[DFT-LDA] ZrSn₂S₆ [C2/m, #12], biaxial ε_∥ = -1.5%, (001) plane: electron effective mass = 0.66 m_0
[revTPSS] ordered Hf₀.₅Zr₀.₅O₂ [P-4m2, #115]: electron effective mass = 0.83 m_0
[DFT (PBE)] ordered Ga₀.₅Al₀.₅N [Cm, #8], biaxial ε_∥ = +1%, (001) plane: electron effective mass = 0.23 m_0
[DFT (r2SCAN)] NaLaZr₂O₆ [P4/mmm, #123], at the lattice parameters of NaLaTi₂O₆: electron effective mass = 0.54 m_0
[DFT (PBEsol)] Cs₂PbO₃ [Cmcm, #63], biaxial ε_∥ = +1%, (001) plane: electron effective mass = 0.44 m_0
[DFT-LDA] copper(I) selenide [Pn-3m, #224]: electron effective mass = 0.24 m_0
[PBE+D3] beta-indium monoselenide, biaxial ε_∥ = -4.5%, (0001) plane: electron effective mass = 0.11 m_0; vs measured: unstrained InSe (phase not stated): electron mass 0.143 m_e
[DFT (PBE)] GaAlO₃ [R3c, #161], biaxial ε_∥ = +1.6%, (0001) plane: electron effective mass = 0.30 m_0
[revPBE] thortveitite-type indium germanate [C2/m, #12], P = 12 GPa: electron effective mass = 0.24 m_0
[r2SCAN+D3(BJ)] Zn3S2Te [I-4m2]: electron effective mass = 0.17 m_0
[RPBE] cubic barium zirconate [Pm-3m, #221], biaxial ε_∥ = +3%, (001) plane: electron effective mass = 0.56 m_0
[DFT (PBEsol)] HfGeO4 [I41/a]: electron effective mass = 0.73 m_0
[MS2] Pb₂SnI₆ [P3m1, #156], biaxial ε_∥ = +4.5%, (0001) plane: electron effective mass = 0.46 m_0
[DFT (PBE)] GaAl₂BN₄ [Pm, #6]: electron effective mass = 0.31 m_0
[LDA+SOC] ordered In₀.₅Ga₀.₅S [P-6m2, #187]: electron effective mass = 0.14 m_0
[r2SCAN+D3(BJ)] Ca₂SbTaO₆ [I4/m, #87]: electron effective mass = 0.57 m_0